DFT results

Q: What does HSE06+D3(BJ) give for Pd3SeS5 (R3) (+1% biaxial strain in the (0001) plane)?
A: The calculated band-gap energy is 0.0 eV.

Q: What does HSE give for Hf5In3 (Cmmm)?
A: The calculated band-gap energy is 0.0 eV.

Q: What does HSE give for CuNb13O33 (C2/m) (+4.5% biaxial strain in the (100) plane, other dimensions held)?
A: The calculated band-gap energy is 2.1 eV.

Q: What does DD-RSH-CAM give for Sr2GeO4 (Ama2)?
A: The calculated band-gap energy is 6.7 eV.